| Formula | Symmetry | Theory | Remark | Direction-averaged hole mass m_h (harmonic mean) [mₑ] |
|---|---|---|---|---|
| Ga2AlAs3 | P3m1, trigonal | PW91 | - | 0.145 |
| Mg2ZnO3 | P-3m1, trigonal | GLLB-SC | - | 1.237 |
| Pb2ZrTiO6 | Pmm2, orthorhombic | LDA | doubtful | 0.481 |
| YGaAl2N4 | P-42m, tetragonal | PW91 | - | 1.541 |